{"formula": "Mg5PdZn2", "sg": "Fmmm", "case": "Ni substituting for Pd, 1 in 4", "xc": "DFT-r2SCAN", "density of states within about 0.4 eV of the Fermi level [states/eV per atom]": 0.315}
{"formula": "Hf3Zr3C2N4", "sg": "P3m1", "case": "neutral Zr vacancy (site 1 of 3), 36-atom cell", "xc": "DFT-PBEsol", "density of states within about 0.4 eV of the Fermi level [states/eV per atom]": 0.246}
{"formula": "Lu3Ru2Ge3", "sg": "Cmcm", "xc": "HSE12s", "density of states within about 0.4 eV of the Fermi level [states/eV per atom]": 0.311}
{"formula": "tetragonal Sc3Si2", "sg": "P4/mbm", "case": "Al_Si, 1 in 12", "xc": "DFT-PBEsol", "density of states within about 0.4 eV of the Fermi level [states/eV per atom]": 0.948}